First-principles data

r2SCAN+rVV10 gives Cu2TeI2Br4 (space group P-1, No. 2) an energy of mixing from Cu2TeBr6 and Cu2TeI6 in the R-3 structure of 4.889 meV/atom.